Calculated properties

Na2GeS3 [P21/c], (010) surface by r²SCAN+rVV10 => surface energy 0.31 J/m²
CaV2O6 [C2/m] by HSE06 => calculated band gap 4.50 eV